Calculated properties

hybrid DFT (HSE06) gives SmTmO3 in Pnma (remark: 4f levels left out) a calculated minimum direct band gap of 6.40 eV and a calculated band gap with SOC of 6.37 eV.